[r²SCAN] Ca6Ag16N in #229, Zr(Ca), 1/12 substitution: DOS within ~0.4 eV of E_F = 0.399 states/eV per atom
[GGA-PBEsol] ScPtGa in #187, Mg(Sc), 1/12 substitution: DOS within ~0.4 eV of E_F = 0.586 states/eV per atom
[r2SCAN+SOC] La3TiPd12 in #123, Sr(La) (site 1 of 2), 1/6 substitution: DOS within ~0.4 eV of E_F = 0.310 states/eV per atom
[HSE] Sr2Ca2Au in #12, Y(Sr), 1/12 substitution (remark: doubtful: the cells may differ in a second way, such as a distortion that only some of them made, so their differences needn't come from the stated change): DOS within ~0.4 eV of E_F = 0.857 states/eV per atom